Calculated properties

Calculations on LaPdGa (C2/m, no. 12) with SevenNet-l3i5 (machine-learned potential) yield a cell volume per atom of 22.5 A^3/atom.

With PBEsol, we obtain for NaBrF2 (P6_3/mmc, no. 194) (under uniaxial strain of -1% in the [0001] direction) a cell volume per atom of 18.3 A^3/atom.